First-principles data

Within r2SCAN, cubic V$_4$FeS$_8$ (space group F$\bar{4}$3m, No. 216) is found to have a near-E$_F$ spin polarization of 4.03 % and a max. atomic spin moment m$_s$ of 3.436 μB.